Simulation summary

formula; case; method; result
gaseous MoO2(Me-amd); name: (N,N'-dimethylacetamidinato)dioxomolybdenum; ωB97M-V//ωB97X-D3(BJ); "contribution of molybdenum 4d atomic orbitals to the molecular orbital holding the excess electron in the relaxed anion 70 %; contribution of molybdenum 5s atomic orbitals to the molecular orbital holding the excess electron in the relaxed anion 10 %; contribution of oxygen 2p atomic orbitals to the molecular orbital holding the excess electron in the relaxed anion 10 %; RMS radius of the excess-electron orbital in the relaxed anion 1.6 Å"
gaseous MoO2Cl2(NMe3); name: dichlorodioxo(trimethylamine)molybdenum; ωB97M-V//ωB97X-D3(BJ); "contribution of molybdenum 4d atomic orbitals to the molecular orbital holding the excess electron in the relaxed anion 62 %; contribution of oxygen 2p atomic orbitals to the molecular orbital holding the excess electron in the relaxed anion 20 %; contribution of chlorine 3p atomic orbitals to the molecular orbital holding the excess electron in the relaxed anion 12 %; fraction of the excess-electron orbital not spanned by the occupied free-atom shells at the anion equilibrium geometry 5 %; RMS radius of the excess-electron orbital in the relaxed anion 1.6 Å"
gaseous MoSCl3; name: trichlorosulfidomolybdenum; ωB97M-V//ωB97X-D3(BJ); "contribution of molybdenum 4d atomic orbitals to the molecular orbital holding the excess electron in the relaxed anion 62 %; contribution of chlorine 3p atomic orbitals to the molecular orbital holding the excess electron in the relaxed anion 21 %; contribution of sulfur 3p atomic orbitals to the molecular orbital holding the excess electron in the relaxed anion 13 %; RMS radius of the excess-electron orbital in the relaxed anion 1.7 Å"
gaseous MoCp2Me; name: bis(cyclopentadienyl)(methyl)molybdenum; ωB97M-V//ωB97X-D3(BJ); "contribution of molybdenum 4d atomic orbitals to the molecular orbital holding the excess electron in the relaxed anion 78 %; contribution of carbon 2p atomic orbitals to the molecular orbital holding the excess electron in the relaxed anion 15 %; RMS radius of the excess-electron orbital in the relaxed anion 1.6 Å"